Calculated properties

Crystal & Space group & System & Functional & Remark & Result \\
\hline
Cd3FeIr2 & P4/mmm & - & BEEF-vdW & not the ground state & formation enthalpy 0.34 eV atom⁻¹ \\
ordered Cs0.5K0.5LiSnS2 & Cm & - & HSE & - & formation enthalpy -1.03 eV atom⁻¹ \\
La2MgO6Ti & C2/m & - & HSE06+BSE & doubtful & exciton binding energy (lowest direct state) 0.759 eV; first bright exciton energy EX 4.461 eV; index of refraction n at a wavelength of 589 nm accounting for electron-hole attraction 2.279 \\
Ca5Mg & P-62m & - & GGA-PBEsol & doubtful: the average over energy may be far from the value at the Fermi level itself, and can even change the other way & near-Fermi-level density of states (DOS, window half-width ≈ 0.2 eV) 1.008 states/eV per atom \\
ordered AlP0.5As0.25Sb0.25 & I-4 & - & r²SCANh & - & computed energy gap 1.96 eV \\
Cd2Cs2SnTe4 & C2/m & -3% [100] uniaxial strain, lateral dimensions fixed & HSE & - & computed energy gap 1.65 eV \\
HfSb2ScTi2 & I4mm & - & r²SCAN & - & length of lattice vector a 3.989 Å; lattice parameter c 15.43 Å; density 7.612 g/cm³; ⟨dNN⟩ 2.860 Å; mean bond length at the Hf site for 5-fold coordination 2.911 Å \\
Cs2GeH6O6 & R-3 & - & GGA-PBEsol & - & elastic stiffness constant C33 18.36 GPa; elastic stiffness constant C44 5.05 GPa; isotropic Poisson ratio (VRH) 0.387; vL (polycrystal) 2.610 km/s; vt (polycrystal) 1.122 km/s; elastic-constant Debye temperature TD 164.8 K \\
Al7P3As4 & R3m & - & HSE & - & computed Eg^dir 2.868 eV; hole conductivity effective mass (directional harmonic mean) 0.380 m_e \\
STe5W3 & Cm & - & rVV10 & - & max. Γ phonon freq. (computed cell) 339.9 cm-1; formation energy referenced to the R3m phases of WS2 and WTe2 16.20 meV/atom \\
Hg3ZnSe4 & I-42m & - & GGA-PBEsol & - & softest optical mode frequency at q = 0 (negative if unstable) 23.01 cm-1 \\
CuPtTaZn & F-43m & - & rSCAN & - & near-Fermi-level density of states (DOS, window half-width ≈ 0.2 eV) 0.305 states/eV per atom; avg. Fermi velocity vF 3.014 10⁵ m/s \\
BiCaMg & I4/mmm & - & BEEF-vdW & - & formation enthalpy -0.56 eV atom⁻¹ \\
AlPS3Se & P1 & - & r²SCAN & - & volume per atom 23.8 Å³ per atom \\
Ag2GeHgSe2Te2 & Fmm2 & - & r²SCAN & - & density 6.361 g/cm³; ⟨dNN⟩ 2.561 Å; length of lattice vector a 8.645 Å; b lattice parameter 8.860 Å; lattice parameter c 12.30 Å; mean distance between the germanium site and the 4 closest atoms 2.505 Å \\
Ag2BaS4Si & I222 & - & GGA-PBEsol & doubtful & εs 12.1 \\